First-principles data

A surface O atom (bonded to Si, and to Si of the adsorbate; 0.4 Å below the adsorbate-free surface's top heavy atom) beside the adsorbed product of the step O-H* + Si(OEt)4 → O-Si(OEt)3* + EtOH on amorphous SiO₂ with 4.1 OH groups/nm² (adsorbed at a surface density of 0.69 × 10¹⁴ per cm²) was studied in r²SCAN ΔSCF on r²SCAN+rVV10 geometries (remark: its lab check passed, but had no case like this; one small patch, and a learned potential made the glass; the surface is metastable, as it has a lower form; the product may have lower forms), where its E_B(O 1s) (adsorbate-free surface E_vac = 0, calibrated to one experimental line) equals 537.94 eV, its E_B(O 1s) − E_B(substrate O 1s) equals -0.27 eV, its O 1s BE shift from the substrate line (initial-state part only) equals -0.33 eV and its final-state term of ΔE_B(O 1s) relative to the substrate peak equals 0.06 eV. A surface O atom (bonded to 3 Hf, and to Mo of the adsorbate; 1.2 Å below the adsorbate-free surface's top heavy atom) beside the adsorbed product of the step MoO2Cl2 → MoO2Cl* + Cl* on bare monoclinic HfO2(-111) (coverage 0.76 per nm²) was studied in HSE06 ΔSCF on r²SCAN+rVV10 geometries (remark: its lab check passed, but had no case like this; the product may have lower forms), where its E_B(O 1s) (adsorbate-free surface E_vac = 0, calibrated to one experimental line) equals 535.65 eV and its E_B(O 1s) − E_B(substrate O 1s) equals 0.17 eV. A surface O atom (bonded to 3 Al, and to Zr of the adsorbate; level with the adsorbate-free surface's top heavy atom; one of 3 alike) beside intact adsorbed Zr(NEtMe)4 on bare (0001) surface of α-Al₂O₃ (adsorbed at a surface density of 0.73 × 10¹⁴ per cm²) was studied in r²SCAN ΔSCF on r²SCAN+rVV10 geometries (remark: its lab check passed, but had no case like this), where its E_B(O 1s) (adsorbate-free surface E_vac = 0, calibrated to one experimental line) equals 535.68 eV, its E_B(O 1s) − E_B(substrate O 1s) equals 0.34 eV, its O 1s BE shift from the substrate line (initial-state part only) equals 0.43 eV and its final-state term of ΔE_B(O 1s) relative to the substrate peak equals -0.09 eV. Within HSE06 ΔSCF on r²SCAN+rVV10 geometries, a surface O atom (bonded to 2 Zr, and to Hf of the adsorbate; 0.1 Å above the adsorbate-free surface's top heavy atom) beside intact adsorbed Hf(NMe2)4 on bare monoclinic ZrO2(-111) (coverage 0.75 per nm²) (remark: its lab check passed, but had no case like this) is found to have an E_B(O 1s) (adsorbate-free surface E_vac = 0, calibrated to one experimental line) of 534.55 eV and an E_B(O 1s) − E_B(substrate O 1s) of -0.63 eV.